Computed values

At the r²SCAN level, a Ga vacancy with 2 extra H atoms near the Al2O3/GaN(0001) interface (0.8 Å from the Al2O3/Ga-face GaN(0001) interface (interface 1), on the GaN side) (remark: one site in one model; not checked against measurements) shows a binding energy (positive if bound) relative to 2 separate atoms of interstitial H 5.1 Å into the GaN (Fermi level at mid-gap of GaN) of 6.91 eV.